With hybrid DFT (HSE06), we obtain for tetragonal Sr$_3$Ti$_2$O$_6$ (I4/mmm, #139) a density of states N(E) averaged over approximately E$_F$ ± 0.4 eV of 0.187 states/eV per atom.
With N12, we obtain for orthorhombic Pd$_{13}$Cu$_3$ (Amm2, #38) a density of states N(E) averaged over approximately E$_F$ ± 0.4 eV of 1.447 states/eV per atom.
Calculations on BaAg2Sn2 (Fmmm) with DFT (PBEsol) yield a density of states N(E) averaged over approximately E$_F$ ± 0.4 eV of 0.392 states/eV per atom.
Calculations on tetragonal SrCaRh$_2$Ge$_2$ (P4mm, #99) with DFT (PBEsol) yield a density of states N(E) averaged over approximately E$_F$ ± 0.4 eV of 0.563 states/eV per atom, a Voigt–Reuss–Hill shear modulus of 35.27 GPa, a Hill-averaged Young's modulus of 86.34 GPa, an elastic stiffness constant C$_{11}$ of 143.3 GPa, an elastic stiffness constant C$_{12}$ of 54.28 GPa and an elastic stiffness constant C$_{13}$ of 38.19 GPa.